DFT results

When self-trapped holes (a peroxide at charge +2) in amorphous InGaZnO4 (on atoms within a few Å of an O site at the top of the valence band, originally bonded to Zn at 1.89 Å, Zn at 1.98 Å, Zn at 2.00 Å, Zn at 2.00 Å) is calculated with DD-PBE0 (remark: a learned potential made the glass; not checked against measurements, and a related check on crystals missed; a single hole may be bound too weakly; one site in one model), the (2+/+) double donor level below the conduction band is 1.50 eV, the donor ionization energy (+/0) is 2.47 eV, the (2+/+) double donor level above the valence band is 1.84 eV and the (+/0) donor level above the valence band is 0.88 eV.